First-principles data

We ran r²SCAN+rVV10 on C15H16N2O4S in P-1 and found that its field gradient Vzz (S) is 20.8 ×10²¹ V/m², its field gradient's asymmetry (S) is 0.68, its quadrupole coupling size (S) is 34.9 MHz and its highest NQR line (S) is 18.7 MHz.

When RhMgAs in No. 129 is calculated with DFT (r2SCAN), the field gradient Vzz (Mg) is -1.28 ×10²¹ V/m², the field gradient's asymmetry (Mg) is 0.00, the quadrupole coupling size (Mg) is 6.16 MHz, the highest NQR line (Mg) is 1.85 MHz, the field gradient Vzz (Rh) is -0.44 ×10²¹ V/m² and the field gradient's asymmetry (Rh) is 0.00.